Simulation summary

amorphous In-Zn mixed oxide with a molar In-to-Zn ratio of 1:5, O atom (bonded to 1 In and 3 Zn; 3.81 Å from the defect) at interstitial H (charge -1; as H on metal; nearest metals Zn at 1.6 Å, Zn at 1.6 Å, Zn at 2.6 Å, Zn at 2.7 Å and Zn at 2.9 Å) by HSE06 on r2SCAN geometries (remark: such values missed their lab check; a learned potential made the glass; the structure isn't a minimum in HSE06; usually not the lowest form at this charge; includes a lasting rearrangement of the glass) → quadrupole coupling C_Q of ¹⁷O -1.72 MHz
(100) surface of TiN, initially bare, with 8.4 oxygen atoms added per square nanometer, recoil ejection of TiO4 from the surface, E_kick = 29.64 eV away from the surface along its normal, on TiO4 as a whole incl. bridging ligands, single run, 1 Ti-N and 4 O-Ti anchoring bonds, Ti 0.25 Å below the topmost atom, 0.71 nm² cell, 0 K by r2SCAN molecular dynamics → magnetic moment within the TiO4's atomic spheres (at 7.59 fs) 0.00 μB, magnetic moment within the TiO4's atomic spheres (at 16.56 fs) 0.88 μB, magnetic moment within the TiO4's atomic spheres (at 26.88 fs) 1.15 μB, magnetic moment within the TiO4's atomic spheres (at 39.61 fs) 1.65 μB, magnetic moment within the TiO4's atomic spheres (at 58.99 fs) 0.88 μB, magnetic moment within the TiO4's atomic spheres (at 81.07 fs) 0.48 μB
Si (Fd-3m) with O on 1.56% of the Si sites (7.7×10²⁰ cm⁻³), periodic array of neutral dopants, at the undoped r2SCAN lattice, site symmetry mm2, no spin-orbit coupling by HSE06 on r2SCAN geometries (remark: not checked against measurements; other states lie between the host-like edges) → computed change in the band gap on doping (between the host-like band edges) 0.105 eV, computed gap between the doped cell's filled and empty bands (at the sampled k-points) 0.671 eV
aqueous cleavage of the Ge-H bond of GeH3-H by F⁻ with NH4⁺, direct mechanism with no adduct intermediate, 3 additional explicit waters, preformed etchant complex at 1 mol/L by ωB97M-V/SMD//B3LYP-D4 (remark: this method missed its lab check) → electronic energy of the reactant complex relative to the separated reactants -16.2 kJ/mol, electronic energy of the transition state relative to the separated reactants (Ge-F forms, Ge-H breaks and H transfer) 110.5 kJ/mol, electronic energy of the product complex relative to the separated reactants 16.6 kJ/mol
Se at the S position paired with a vacancy of S across the layer in a free-standing 2H-MoS2 monolayer by HSE06 (remark: such sites, shapes and spins missed their lab check) → net spin moment (charge +1) 1 μB, distance from the Se atom to its nearest neighbour, Mo (charge +1) 2.49 Å, Bader charge of the Se atom (charge +1) -0.46 e, net spin moment (charge 0) 0.0 μB, distance from the Se atom to its nearest neighbour, Mo (charge 0) 2.48 Å, Bader charge of the Se atom (charge 0) -0.47 e
alpha-quartz SiO2 [P3221], Zr on Si's site next to interstitial K, charge 0, spin 1/2, about C1 symmetry, nucleus: Zr with 4 O at 1.98 to 2.03 Å, part of the defect and with the most spin by PBEsol on HSE06 geometries (remark: this charge is never the stable one) → net spin on the atom (in its Voronoi cell) 0.571 electrons
aqueous reaction with reactants Si(NH2)3(SiH3) and H2O2 and products Si(NH2)3(OSiH3) and H2O, 1 mol dm⁻³ in pure water, undissociated forms, no explicit solvent by r2SCAN-D4/SMD//B3LYP-D4 (remark: checked against only a few measurements) → Gibbs energy of reaction at 25 °C -536.2 kJ/mol
gas-phase dissociation SeCl(NHtBu)⁻ (in loosely held pieces) → SeCl⁻ + NHtBu by ωB97M-V//ωB97X-D3(BJ) (remark: not checked against measurements) → dissociation energy at 0 K 1.97 eV
beta-Ga2O3 [C2/m], Li on Ga's site next to Sn on Ga's site, charge +1, spin 1, on the Ga site with 4 O at a mean 1.84 Å and the Ga site with 6 O at a mean 2.00 Å, about Cs symmetry, nucleus: Ga with 4 O at 1.82 to 1.86 Å, 3.3 Å from the atom with the most spin by r2SCAN on HSE06 geometries → quadrupole coupling eQVzz/h of ⁶⁹Ga -18.2 MHz, net spin on the atom (in its Voronoi cell) -0.003 electrons
amorphous In-Ga-Zn oxide (In:Ga:Zn = 1:1:2), In atom (bonded to 5 O; 2.78 Å from the defect) at interstitial H (charge +1; as a hydroxyl; nearest metals Zn at 2.4 Å, Zn at 2.6 Å, Ga at 2.6 Å, In at 2.8 Å and Ga at 2.8 Å) by LAK on r2SCAN geometries (remark: such values missed their lab check, which had only other elements; a learned potential made the glass) → quadrupole coupling C_Q of ¹¹⁵In -199 MHz
N2H4/Mo(110) with 2.3 EtCp nm⁻² preadsorbed, in-plane cell area 1.75 nm² by rev-vdW-DF2 → net Bader charge on the adsorbate 0.02 e, work function change on adsorption -0.18 eV, highest harmonic wavenumber of the adsorbate 3349 cm-1
wurtzite GaN [P63mc, #186], substitutional Ni on the Ga site, -1 charge state with 2 unpaired e⁻ by r2SCAN → displacement of Ni from the lattice site 0.06 Å